Calculated properties

monoclinic Au₈GeSb₄SiSn₂ (C2/m); optB88-vdW; N(E) within ~0.4 eV of EF: 0.411 states/eV per atom
monoclinic MoO₆Si₂ (C2/c), neutral Si on the Mo site, 36-atom cell, from the pure elements; DFT-r2SCAN; E_form: -1.90 eV
rhombohedral C₁₆GeMg₁₆N₃₁ (R3m); DFT-HSE06; calculated maximum gap around the Fermi energy: 2.128 eV; calculated E_gap (HOMO-LUMO): 0.575 eV; maximum atom-resolved spin moment: 0.313 μ_B
tetragonal AlGaSb₂ (I4̄2d), (110)-oriented surface, 17.4 Å film; r²SCAN+D4 (remark: doubtful: it includes the strain energy of another functional's geometry); surface energy σ: 0.72 J m⁻²